clean Co(0001) surface, surface Co atom (bonded to 9 Co, and to Cl of the adsorbate; 0.1 Å above the adsorbate-free surface's top heavy atom; one of 10 alike) beside reacted GeCl4 (split into Ge (on Co) and 4 × Cl (on Co)), 1.19 nm⁻² coverage by r²SCAN ΔSCF on r²SCAN+rVV10 geometries (remark: its lab check passed, but had no case like this; its calibration, in a metal, may not carry over; other products may be lower; about the mean of a spin-split line) -> core-level Co 2p3/2 binding energy (from the Fermi level, calibrated to one measured line) 778.29 eV